formula  space group  functional  E_form [eV atom⁻¹]
CaIr2B2  Fddd  r2SCAN  -0.78
Cs2RuCl2F4  Fmmm  r2SCAN  -2.25